Computed values

aqueous [Pt(CH3N5)(OH)(H2O)2]⁺ (square planar, singlet, ligand bound by 1 ring N, protonated at ring N; ligand, in any protonation state: 5-aminotetrazolate) was studied in ωB97M-V/SMD//B3LYP-D4 with no outer waters, where its Wiberg bond order of the Pt–N(ring) bond equals 0.49, its bond order between platinum and coordinated OH⁻ from Wiberg analysis equals 0.55, its Pt–Ow Wiberg bond index (min) equals 0.29 and its highest Wiberg bond index (WBI) between Pt and a coordinated water molecule equals 0.30.